## BiSbSe₃ [No. 160], 2D form, number of layers: 1
hybrid DFT (HSE06) results
remark: doubtful
electron affinity χ: 4.8 eV

## (100)-oriented zinc oxide surface [No. 136], 11.0-Å-thick slab
HSE06@PBE results
electron affinity χ: 4.5 eV
experiment: ZnO (phase not stated): electron affinity = 4.1 eV (from conduction band level relative to vacuum)

## (100)-oriented Nb₂S₅ surface [No. 5], 7.8-Å-thick slab
HSE06+D3(BJ) results
electron affinity χ: 5.1 eV

## (001)-oriented rutile germanium dioxide surface [No. 136], 4.3-Å-thick slab
HSE06@PBE results
electron affinity χ: 6.0 eV

## WMoSe₄ [No. 12], 2D form, 2-layer stack
PBE+D3(BJ) results
electron affinity χ: 3.8 eV

## (001)-oriented BiGaO₃ surface [No. 12], 6.9-Å-thick slab
HSE06@PBE results
electron affinity χ: 2.8 eV

## (11-20)-oriented KInS₂ surface [No. 166], 7.8-Å-thick slab
r2SCAN+rVV10 results
electron affinity χ: 2.6 eV

## BiSbSTe₂ [No. 160], 2D form, number of layers: 1
LDA+SOC results
remark: doubtful
electron affinity χ: 4.9 eV